DFT results

crystal; symmetry; case; theory; remark; result
m-HfO2; -; (La_Hf–Cu_i) defect complex, net spin 0 μB at charge +2 and 1 μB at charge +1, in a metastable form at charge +1; r2SCAN meta-GGA; -; "mass-weighted lattice relaxation ΔQ between the +2 and +1 charge states 1.97 amu^½ Å; maximum displacement of any atom between the q = +2 and q = +1 geometries 0.11 Å"
bixbyite In2O3; -; (Zn_In–V_In) defect complex, on the In site with 6 O neighbours at a mean 2.18 Å and the In site with 6 O neighbours at a mean 2.19 Å, net spin 3 μB at charge +1 and 2 μB at charge 0; r2SCAN meta-GGA; "the same atoms are lower as another defect; the spin is unsure"; "mass-weighted lattice relaxation ΔQ between the +1 and 0 charge states 1.97 amu^½ Å; maximum displacement of any atom between the q = +1 and q = 0 geometries 0.36 Å"
anatase TiO2; -; N_O defect, net spin 0 μB at charge +1 and 1 μB at charge 0, in a metastable form at charge +1; HISS; "one charge is never the lowest (negative U); a lower electronic state was found"; "mass-weighted lattice relaxation ΔQ between the +1 and 0 charge states 1.82 amu^½ Å; maximum displacement of any atom between the q = +1 and q = 0 geometries 0.18 Å"
beta-Si3N4; -; (Ti_Si–V_N) defect complex, on the N site with 3 Si neighbours at a mean 1.73 Å, net spin 1 μB at charge 0 and 0 μB at charge -1; r2SCAN meta-GGA; -; "mass-weighted lattice relaxation ΔQ between the 0 and -1 charge states 1.47 amu^½ Å; maximum displacement of any atom between the q = 0 and q = -1 geometries 0.14 Å"
rutile SnO2; P42/mnm; Os on Sn's site, net spin 2 μB at charge +2 and 3 μB at charge +1, in a metastable form at charge +2; HSE06 hybrid DFT; -; "mass-weighted lattice relaxation ΔQ between the +2 and +1 charge states 1.60 amu^½ Å; maximum displacement of any atom between the q = +2 and q = +1 geometries 0.09 Å"
cubic Y2O3; -; V_Y defect, on the Y site with 6 O neighbours at a mean 2.28 Å, net spin 3 μB at charge +2 and 2 μB at charge +1; r2SCAN meta-GGA; "the spin is unsure; one charge would lose its carrier to a band"; "mass-weighted lattice relaxation ΔQ between the +2 and +1 charge states 1.96 amu^½ Å; maximum displacement of any atom between the q = +2 and q = +1 geometries 0.08 Å"
cubic CdTe; -; Re_Cd defect, net spin 1 μB at charge +2 and 0 μB at charge +1; HSE06 hybrid DFT; -; "mass-weighted lattice relaxation ΔQ between the +2 and +1 charge states 2.90 amu^½ Å; maximum displacement of any atom between the q = +2 and q = +1 geometries 0.10 Å"
cubic BAs; F-43m; V_As defect, net spin 1 μB at charge 0 and 0 μB at charge -1; DD-r2SCAN; "the same atoms are lower as another defect; the spin is unsure; may be a broken-symmetry spin state"; "mass-weighted lattice relaxation ΔQ between the 0 and -1 charge states 0.81 amu^½ Å; maximum displacement of any atom between the q = 0 and q = -1 geometries 0.05 Å"
corundum (Al2O3); -; Pt_i defect, net spin 1 μB at charge +1 and 0 μB at charge 0; DD-r2SCAN; -; "mass-weighted lattice relaxation ΔQ between the +1 and 0 charge states 12.65 amu^½ Å; maximum displacement of any atom between the q = +1 and q = 0 geometries 0.80 Å"
monoclinic ZrO2; -; Ba_Zr defect, net spin 0 μB at charge 0 and 1 μB at charge -1; HISS; one charge is never the lowest (negative U); "mass-weighted lattice relaxation ΔQ between the 0 and -1 charge states 3.89 amu^½ Å; maximum displacement of any atom between the q = 0 and q = -1 geometries 0.44 Å"
4H-SiC; -; (P_C–V_C) defect complex, on the hexagonal site of C and the hexagonal site of C, net spin 1 μB at charge 0 and 0 μB at charge -1; DD-r2SCAN; one charge is never the lowest (negative U); "mass-weighted lattice relaxation ΔQ between the 0 and -1 charge states 2.76 amu^½ Å; maximum displacement of any atom between the q = 0 and q = -1 geometries 0.46 Å"
monoclinic ZnGaInO4; P2/m; (Mg_Zn–V_Zn) defect complex, with its cations ordered, net spin 1 μB at charge +1 and 0 μB at charge 0; DD-r2SCAN; one charge is never the lowest (negative U); "mass-weighted lattice relaxation ΔQ between the +1 and 0 charge states 3.29 amu^½ Å; maximum displacement of any atom between the q = +1 and q = 0 geometries 0.29 Å"